Within PBEsol, ordered PbS₀.₂Se₀.₄Te₀.₄ (R3m) is found to have a lattice constant a of 4.381 Å, a lattice constant c of 53.62 Å, a density of 8.278 g/cm³, a mean distance to the nearest neighbour of 3.062 Å and a shortest distance between two atoms of 2.982 Å.
Within PBEsol, germanium-site silicon (site 3 of 3) in a sheet of GeP (1/18 substitution) is found to have a lattice constant a of 3.610 Å, a lattice constant b of 21.13 Å, a height between the outermost atoms of 4.969 Å, a mean distance from the doped site to its 4 nearest neighbours of 2.308 Å and a change in area per atom of -0.322 %.
Within PBE, Fe₆PtNi (Fm-3m) is found to have a lattice constant a of 7.345 Å.
Mg substituting for In (site 1 of 5) in In5As4Sb (R3m) (20% Mg) was studied in PBEsol, where its lattice constant a equals 4.319 Å, its lattice constant c equals 54.14 Å, its mean distance from the doped site to its 4 nearest neighbours equals 2.626 Å and its change in volume per atom equals -1.166 %.